DFT-LDA gives a 2D slab of SbI3 a lowest zone-center optical phonon frequency (negative if imaginary) of 30.52 cm-1. PBE+U gives Fe3InNa4O8 (space group C2/m) a highest spin magnetic moment among all atomic sites of 4.290 μ_B. HSE06+D3(BJ) gives CuAuCsBr3 (space group Ama2) a calculated minimum vertical band gap of 2.267 eV. DFT (PBE) predicts that NbSbO5 (space group Cc) has a calculated minimum vertical band gap of 2.112 eV. DFT (PBEsol) predicts that TiHf2CN2 (space group P-3m1) has a density of 11.21 g/cm3, a mean nearest-neighbor separation of 2.211 angstrom, a length of lattice vector a of 3.154 angstrom, a c lattice constant of 7.650 angstrom and an average of the 6 shortest interatomic distances from the Hf site of 2.250 angstrom. MACE-MPA-0 (machine-learned potential) gives AlIn2P3 (space group I-4m2) a C44 of 47.45 GPa, a Voigt-Reuss-Hill Poisson ratio ν_VRH of 0.306, a calculated Vickers hardness (empirical relation) of 5.314 GPa, a polycrystalline P-wave velocity of 5.643 km s⁻¹, a shear sound speed (polycrystalline) of 2.985 km s⁻¹ and a Debye temperature (elastic) of 342.1 K. DFT (PBEsol) predicts that hexagonal CaH2 has a calculated minimum vertical band gap of 2.069 eV. BLYP gives La3YO6 (space group Pm) (-1.5% biaxial strain in the (001) plane, other dimensions held) (remark: doubtful) a hole eff. mass (directional harmonic avg.) of 2.610 m0.